Computed values

| crystal | space group | method | result |
|---|---|---|---|
| HfZrC | No. 12 | r²SCAN | volume-normalised absorption cross-section of a small spherical particle in water over 400–700 nm 15 μm²/μm³; volume-normalised absorption cross-section of a small spherical particle in water over 700–1350 nm 8.8 μm²/μm³ |
| Ba2ZnSbTe5 | No. 36 | r²SCAN+rVV10 | density of states at the Fermi level 0.22 per eV per atom |
| MgTiRhZn | No. 99 | r²SCAN | wavelength of the dip in reflectivity 670 nm; reflectivity at the dip 48 % |
| Ce3Au2Sb3 | No. 194 | r²SCAN+rVV10 | electron occupation of the 5d subshell per cerium atom 2.1; barycentre of the filled part of the Ce 5d band referenced to the Fermi energy -2.75 eV; electron occupation of the 4f subshell per cerium atom 1.2; barycentre of the filled part of the Ce 4f band referenced to the Fermi energy -0.42 eV; electron occupation of the 5d subshell per gold atom 9.6; barycentre of the filled part of the Au 5d band referenced to the Fermi energy -5.18 eV |
| Ti6AlP2 | No. 189 | r²SCAN | interband ε_2 at 0.5 eV 39; interband ε_2 at 0.75 eV 38; interband ε_2 at 1 eV 39; interband ε_2 at 1.25 eV 48; interband ε_2 at 1.5 eV 35; interband ε_2 at 2 eV 19 |
| MgGa5 | No. 12 | r²SCAN | volume-normalised absorption cross-section of a small spherical particle in water over 400–700 nm 3.9 μm²/μm³; volume-normalised absorption cross-section of a small spherical particle in water over 700–1350 nm 0.99 μm²/μm³ |
| Mn2VO4(OH) | No. 62 | HSE06 | theoretical smallest direct gap 2.84 eV |
| K3Na2AlF9 | No. 164 | r²SCAN | interband ε_2 at 0.5 eV 6.4; interband ε_2 at 0.75 eV 1.5; interband ε_2 at 1 eV 0.57; interband ε_2 at 1.25 eV 0.21; interband ε_2 at 1.5 eV 0.05; interband ε_2 at 2 eV 0.01 |
| MnP3O9 | No. 19 | r²SCAN+U | Mn-site V_zz -5.39 ×10²¹ V/m²; Mn quadrupolar asymmetry parameter η_Q 0.29; abs(C_Q) for Mn 43.0 MHz; highest NQR transition frequency for Mn 12.7 MHz |
| Ca2IrPt3Si4 | No. 115 | r²SCAN | interband ε_2 at 0.5 eV 44; interband ε_2 at 0.75 eV 49; interband ε_2 at 1 eV 39; interband ε_2 at 1.25 eV 35; interband ε_2 at 1.5 eV 26; interband ε_2 at 2 eV 14 |
| ScTaB3 | No. 63 | r²SCAN | elastic tensor component C11 443 GPa; elastic tensor component C12 118 GPa; elastic tensor component C13 118 GPa; elastic tensor component C22 553 GPa; elastic tensor component C23 72.0 GPa; elastic tensor component C33 564 GPa |
| C14H10F2N2 | P21/c | r²SCAN+rVV10 shifted to the HSE06 gap | RI at 589 nm (vibration direction 33° from a) 1.54; refractive index (589 nm, 33° from c) 2.14; refractive index along the b axis at 589 nm 2.55 |